With r2SCAN+rVV10, we obtain for the reaction Nb-O + H2S → Nb-SH + H-O of one molecule with one Nb-O bond in amorphous Nb2O5 (at one 1.83 Å bond picked for a low product, with the attacked Nb bonded to 5 O, and the leaving O to 2 Nb at an angle of 109° to the bond, in the product) (remark: a learned potential made the glass; other bonds change too; the attacked bond doesn't fully break) a distance from the attacked Nb to the leaving O of 2.04 Å, a distance from the attacked Nb to the molecule's S of 2.46 Å, a distance from the molecule's S to the transferred H of 2.97 Å and a distance from the leaving O to the transferred H of 0.98 Å. With PBEsol, we obtain for a supported Mo_5 cluster on bare m-ZrO₂(1̄11) (lowest-energy structure found, unreacted with the surface) (remark: the same calculation in r2SCAN+rVV10 missed its lab check) an energy per atom relative to the bulk metal of 2.41 eV, a binding energy per atom against free atoms (positive if bound) of 4.71 eV and an energy to split into adsorbed clusters of 3 and 2 atoms of 3.21 eV. Calculations on perovskite-phase CaTiO₃ with Na occupying 4 of the Ca sites and Nb occupying 4 of the Ti sites in 8 formula units (one special quasirandom structure, stress-free, space group P1) with r2SCAN+rVV10 (remark: not checked against measurements) yield a mean bond length of Ca of 2.459 Å, a shortest bond of Ca of 2.307 Å, an effective coordination number of Ca of 7.8, a largest displacement of Ca from its ideal site of 0.35 Å, a mean bond length of Na of 2.527 Å and a shortest bond of Na of 2.313 Å. Calculations on a gold interstitial (Auᵢ) in rhombohedral Bi₃SbTe₆ (space group R3̄m) (ordered compound, μ_i set to the pure elements) with r2SCAN+rVV10 with HSE06 band edges (remark: a lower state may be missing; not checked against measurements) yield a formation energy with Fermi level in mid gap of 0.86 eV and a most stable charge with Fermi level in mid gap of 1 e. Calculations on an O atom (bonded to 2 Ga and 1 Zn at 1.84 to 2.03 Å) in amorphous InGaZnO_x (In/Ga/Zn molar ratio 1/2/1) (pristine, quenched model 5) with LAK on r2SCAN geometries (remark: such values missed their lab check; a learned potential made the glass) yield a quadrupole coupling C_Q of ¹⁷O of 4.76 MHz. With HSE06, we obtain for a near-interface V_Ga for SiO₂ on polar-face GaN (6.0 Å deep in GaN from interface 1, the Ga-polar (0001) face of GaN in contact with SiO₂, 4-fold N coordinated) (remark: one site in one model; the defect moves or rebonds away from this site; this method missed its lab check) an isotropic N-14 hyperfine coupling of the atom with the most spin (charge state +2) of 65.6 MHz. Calculations on an O vacancy near the interface of HfO2/SiO2 on Si(110) (0.5 Å into the amorphous SiO2 from interface 1, the upper (110) face of Si against SiO2, total charge 0, reaction: Si-Si + H2O → Si-OH + H-Si) with RPBE + transition-state theory with a kT/h prefactor (remark: one path at one site in one model; more than one step, with one saddle converged; not checked against measurements) yield a log10 of the zero-point-corrected forward rate per second (at 125 °C) of -21.6, a log10 of the zero-point-corrected forward rate per second (at 400 °C) of -7.2, a log10 of the zero-point-corrected reverse rate per second (at 125 °C) of -28.1 and a log10 of the zero-point-corrected reverse rate per second (at 400 °C) of -11.1. With r2SCAN+rVV10, we obtain for a Cl atom (bonded to 3 Pt of the surface) of reacted Si2Cl6 (split into Cl3Si (on Pt), Cl2Si (on Pt) and Cl (on Pt)) on Pt(111) (clean surface) (adsorbed at an areal density of 0.94/nm²) (remark: other products may be lower) a shortest bond length Cl-Pt (to the surface) of 2.45 Å, a longest bond length Cl-Pt (to the surface) of 2.52 Å and a height above the adsorbate-free surface's top heavy atom of 1.8 Å. Calculations on one N2 molecule in amorphous GeO2 (at one cell's lowest site, centred 3.13 Å from the nearest atom of the undisturbed glass, closest contact N to O 3.08 Å, at rest) with r2SCAN+rVV10 (remark: a learned potential made the glass) yield a Bader charge of the molecule of 0.00 e, a bond length in the molecule of 1.112 Å, a largest displacement of an atom of the glass of 0.05 Å and a strain energy of the glass of 0.01 eV. With binary-encounter-Bethe (BEB) theory on G0W0 levels//ωB97X-D3(BJ), we obtain for gaseous BCl3(OMe2) (name: trichloro(dimethyl ether)boron) (remark: not checked against measurements) an electron-impact ionization rate coefficient (Maxwellian electrons, kT = 2 eV) of 3.9e-16 m³/s, an electron-impact ionization rate coefficient (Maxwellian electrons, kT = 3 eV) of 3.6e-15 m³/s, an electron-impact ionization rate coefficient (Maxwellian electrons, kT = 5 eV) of 2.5e-14 m³/s and an electron-impact ionization rate coefficient (Maxwellian electrons, kT = 10 eV) of 1.4e-13 m³/s. With r2SCAN+rVV10, we obtain for a surface W atom (bonded to O and 10 W, and to Si of the adsorbate; 1.1 Å below the adsorbate-free surface's top heavy atom) beside the adsorbed product of the step SiH3(NiPr2) → SiH3* + NiPr2* on W(110) surface with a 1/2 ML (2×1) oxygen overlayer in threefold sites (adsorbed at an areal density of 0.88/nm²) (remark: the product may have lower forms) a bond length W-O of 2.14 Å, a shortest bond length W-W of 2.63 Å, a longest bond length W-W of 3.23 Å and a bond length W-Si (to the adsorbate) of 2.62 Å. Calculations on one HCl molecule in amorphous phase of GeS₂ (deepest energy well in a single cell, centered 3.56 Å from the closest atom of the undisturbed matrix, with a closest contact of 2.37 Å between H and S) with r2SCAN+rVV10 (remark: not checked against measurements; a learned potential made the glass; for the intact gas, which may also react with the glass) yield a solution energy (from the free gas, negative if bound) of -0.45 eV and a zero-point correction to the solution energy of 0.03 eV. With r2SCAN, we obtain for a Ga atom (bonded to 4 O; 3.81 Å from the defect) at an O vacancy with one H 3.5 Å away (charge -1; as H on metal; the missing O was bonded to 3 In and 1 Ga; the metals nearest to the vacant site are In at 1.6 Å, In at 1.8 Å, In at 2.2 Å, Zn at 3.5 Å and Ga at 3.6 Å) in InGaZnO₄ (amorphous) (remark: not checked against measurements; a learned potential made the glass; metals trap two of the electrons, and in HSE06 such forms are almost never as stable as charge +1; without the cell's charged background, about 0.2 eV higher per unit of positive charge; with the core hole its sign may differ) an initial-state Ga 1s binding-energy shift (relative to its element's mean in the defect-free film) of 0.01 eV and an initial-state Ga 1s binding-energy shift (relative to the same atom without the defect) of 0.02 eV. With LAK on r2SCAN geometries, we obtain for a Zn atom (bonded to 4 O; 3.24 Å from the defect) at an O vacancy holding one H (charge +1; as H on metal; the missing O was bonded to 2 In, 1 Ga and 1 Zn; nearest metals Ga at 1.7 Å, In at 2.2 Å, In at 2.5 Å, Zn at 2.5 Å and Ga at 3.2 Å) in amorphous InGaZnO_x (In/Ga/Zn molar ratio 2/1/3) (remark: such values missed their lab check; a learned potential made the glass; the sign means little, as η is near 1) a quadrupole coupling C_Q of ⁶⁷Zn of 30.0 MHz. With r2SCAN+rVV10, we obtain for the etch step (*Si)2SiCl2 + F(g) → (*Si)SiCl2F + *Si• (F• breaking the Si-Si back bond; once the site has reacted with 1 Cl2) on (2×1)-reconstructed Si(100) carrying one Cl on every dimer atom (1.18 nm^2 surface supercell) (remark: includes the strain of a crowded layer; the path was followed in a higher electronic state) a zero-point correction to the reaction energy (from the separated reactants to the product) of 0.07 eV. Calculations on an O atom (bonded to 3 Zn; to 4 Zn without the defect; 2.60 Å from the defect) at interstitial H (charge +1; as a hydroxyl; nearest metals Zn at 2.3 Å, Zn at 2.4 Å, Zn at 2.5 Å, Zn at 2.8 Å and In at 3.3 Å) in amorphous In-Zn oxide (In:Zn = 1:3) with r2SCAN (remark: such values missed their lab check; a learned potential made the glass; includes a lasting rearrangement of the glass) yield a quadrupole coupling C_Q of ¹⁷O of 5.07 MHz and a field-gradient asymmetry η of 0.27. With r2SCAN, we obtain for Mg/Zr co-doped rocksalt Al₀.₇₅Sc₀.₂₅N with 2.08% Mg and 2.08% Zr on the cation sites (fully relaxed, single Al₃₄Sc₁₂ZrMgN₄₈ SQS) (remark: not checked against measurements) a lattice constant a of 4.197 Å. Calculations on adsorbed Al(CH₃)₂Cl → adsorbed Al(CH₃)₂ + adsorbed Cl on Al/Ni-terminated NiAl(110) bearing 2.4 acac ligands per nm² (1.64 nm² cell, acac: acetylacetonate) with harmonic transition-state theory on rev-vdW-DF2 (remark: this method missed its lab check on clean surfaces' barriers; the saddle has no imaginary mode on a rigid slab; may be too fast, as any rise to the separated fragments isn't counted) yield a log10 of the forward rate constant in s⁻¹ (200 °C) of 12.6, a log10 of the forward rate constant in s⁻¹ (300 °C) of 12.6, a log10 of the forward rate constant in s⁻¹ (400 °C) of 12.6 and a log10 of the reaction probability per collision from the gas (300 °C, if the layer doesn't block it) of 0.0. Calculations on 4H-SiC(000-1), with one H on each top C atom, after adsorbing 4.1 H per nm² (0.98 nm² cell) with r2SCAN+rVV10 (remark: a rebuilt layer, which a real surface needn't reach; from a provisional projection; on the hexagonally stacked one of this polytype's two terraces) yield a mean H-C ICOHP (added H bonded to 1 C) of -9.13 eV and a mean H-C bond order ICOBI (added H bonded to 1 C) of 0.88. Calculations on one impact of a neutral 5 eV Cl atom on amorphous SiO₂ with fluorine, reconstructed (normal incidence, impact parameters 0.56 Å to F (1.4 Å deep) and 0.92 Å to Si (2.3 Å deep), slab at 0 K, depth measured from the topmost host atom, positive inward) with r2SCAN molecular dynamics (remark: one trajectory, not a mean; a learned potential made the glass) yield a distance from the projectile to its nearest atom (at 124.2 fs) of 2.17 Å, a distance from the projectile to its nearest atom (at 166.2 fs) of 2.14 Å, a distance from the projectile to its nearest atom (at 250.2 fs) of 2.15 Å, a distance from the projectile to its nearest atom (at 280.2 fs) of 2.48 Å, a distance from the projectile to its nearest atom (at 304.2 fs) of 2.86 Å and a distance from the projectile to its nearest atom (at 352.2 fs) of 3.50 Å. With RPBE, we obtain for migration of the Mg_{Nb}–V_{Nb} pair in bcc Nb (path: the lowest for long-range travel) (remark: a rival form or path lies close; the same calculation in PBEsol missed its lab check) a lowest principal value of the saddle's elastic dipole less the ground state's orientation average (positive if it expands the crystal) of -4.0 eV, a middle principal value of the saddle's elastic dipole less the ground state's orientation average (positive if it expands the crystal) of 1.6 eV and a highest principal value of the saddle's elastic dipole less the ground state's orientation average (positive if it expands the crystal) of 2.2 eV. With RPBE on rescaled PBEsol geometries, we obtain for a freestanding (0001) thin film (t = 0.79 nm) of hexagonal Co (space group P6₃/mmc) (4 atomic planes, ordered array of 9.6 O adatoms per nm² on the upper surface) (remark: this method missed its lab check on elements' work functions) a work function (mean of the top and bottom faces) of 5.34 eV. With HSE06 + one-dimensional multiphonon theory, we obtain for F on O's site in cubic Y2O3 (space group Ia-3) (net spin 1 μB at charge 0 and 0 μB at charge -1, in a metastable form at charge 0) (remark: it has rearranged away from the named sites; such values missed their lab check badly, and real capture can be far faster) a direct multiphonon capture cross-section at 300 K (electron capture at charge 0) of 6.6e-14 cm², a direct multiphonon capture cross-section at 150 K (electron capture at charge 0) of 9.1e-14 cm², a direct multiphonon capture cross-section at 450 K (electron capture at charge 0) of 5.3e-14 cm², a direct multiphonon capture coefficient at 300 K (electron capture at charge 0) of 1.1e-06 cm³/s and an activation energy of the capture cross-section near 300 K (electron capture at charge 0) of -0.01 eV. Calculations on the reaction NiCp(NO)* → Ni(Cp)* + NO* on Ni-terminated δ-Ni2Si(100) (axes b < a < c) with harmonic transition-state theory on r2SCAN+rVV10//rev-vdW-DF2 (remark: the same calculation in rev-vdW-DF2 missed its lab check on barriers; an adsorbate's ring lies on the surface, and has nearly left its metal) yield a log10 of the forward rate constant in s⁻¹ (200 °C) of 7.0, a log10 of the forward rate constant in s⁻¹ (300 °C) of 8.2 and a log10 of the forward rate constant in s⁻¹ (400 °C) of 9.1. With r2SCAN on r2SCAN+rVV10 geometries, we obtain for a C atom (bonded to H and 2 N) of intact adsorbed imidazole on hydroxylated anatase TiO2(001), with 4.7 terminal OH per nm² (coverage 0.78 per nm²) (remark: the real surface's full reconstruction is left out) a Bader charge of C (ground state) of 1.07 e, a Bader charge of C (with the core hole, counting its charge) of -0.19 e and an adsorbate's gain of Bader electrons with the core hole (which overstates the charge transfer) of 0.14. With RPBE on r2SCAN geometries, we obtain for Hf-for-Ti substitution in amorphous Ti₃₅Al₁₅N₅₀ (site-averaged) (remark: not checked against measurements; a learned potential made the glass; some hops don't start from their lowest state; sites were chosen for an easy hop of the host's atom) a barrier to hop into a neighbouring Ti vacancy of 0.57 eV. Calculations on the etch step (*N)2(*NH)Si(NH2) + HCl(g) → (*N)2(*NH)SiCl + NH3(g) (HCl replacing NH2) on a-Si₃N₄ with 4.3 NH₂/nm² and 4.3 NH/nm² (Si site with initial Si-N bond lengths of 1.71, 1.71, 1.81 and 1.85 Å, cleavage of the 1.71 Å bond, 1.16 nm² surface cell) with r2SCAN+rVV10 (remark: one patch of a glass that a learned potential made; one site of one small amorphous model; the saddle covers only a later part of the step; the surface is metastable, as it has a lower form) yield a zero-point correction to the transition-state energy (relative to the separated reactants) of 0.17 eV. With r2SCAN+rVV10, we obtain for a single Mo adatom on Al(111) with Ga in a quarter of its top layer (remark: this method missed its lab check on metal adatoms; the adatom is metastable, as it's lower once it enters or rearranges the surface; functionals disagree on its spin; the added element's arrangement is assumed) an adsorption energy from the free atom (negative if bound) of -2.654 eV. Calculations on the O atom (of those within 4 Å) whose 1s level changes most at an O vacancy (charge +2) in amorphous In-Zn oxide (In:Zn = 2:1) with r2SCAN with a full core hole (remark: such values missed their lab check; a learned potential made the glass; some sites aren't minima in HSE06; some sites include a lasting rearrangement of the glass) yield a shift of the onset of the O K-edge absorption (relative to the same atom without the defect, mean over the 4 sites where it's bonded to 3 In) of -0.30 eV, a shift of the onset of the O K-edge absorption (relative to the same atom without the defect, mean over the 9 sites where it's bonded to 3 In and 1 Zn) of -0.14 eV, a shift of the onset of the O K-edge absorption (relative to the same atom without the defect, mean over the 12 sites where it's bonded to 4 In) of -0.31 eV, a shift of the centroid of the O K-edge absorption (relative to the same atom without the defect, mean over 35 sites) of -0.13 eV, a shift of the centroid of the O K-edge absorption (relative to the same atom without the defect, lowest of 35 sites) of -0.75 eV and a shift of the centroid of the O K-edge absorption (relative to the same atom without the defect, highest of 35 sites) of 0.42 eV. Calculations on molybdenum on the aluminum site (Mo_{Al}) in α-Al₂O₃ (space group R3̄c) (μ_tot(q = -2) = 1 μB, μ_tot(q = -3) = 0 μB) with HSE06 + one-dimensional multiphonon theory (remark: depends on where the coupling is taken; such values missed their lab check badly, and real capture can be far faster) yield a direct multiphonon capture cross-section at 300 K (electron capture at charge -2) of 2.4e-24 cm², a direct multiphonon capture cross-section at 450 K (electron capture at charge -2) of 1.8e-23 cm², a direct multiphonon capture coefficient at 300 K (electron capture at charge -2) of 4.4e-17 cm³/s and an activation energy of the capture cross-section near 300 K (electron capture at charge -2) of 0.13 eV. With r2SCAN ΔSCF on r2SCAN+rVV10 geometries, we obtain for a C atom (bonded to 3 H and Al) of intact adsorbed AlMeCl2 on clean NiSi(010) surface (indexed in Pnma with b as the shortest axis) (adsorbed at an areal density of 0.89/nm²) (remark: its lab check passed, but had no case like this; the thin slab distorts; the surface is metastable, as it has a lower form; at best metastable, as a reacted form is lower; a charge-transfer final state, so the main line may lie higher) a core-level C 1s binding energy (from the Fermi level, calibrated to one measured line) of 283.54 eV. With RPBE//rev-vdW-DF2, we obtain for Al–F bond cleavage in surface-bound Al(N(CH₃)₂)2F, giving adsorbed Al(N(CH₃)₂)2 and adsorbed F, on Al-terminated D023 ZrAl₃(110) an activation barrier from the adsorbed reactant of 0.49 eV and an energy of the transition state relative to the gas-phase reactant of -1.22 eV.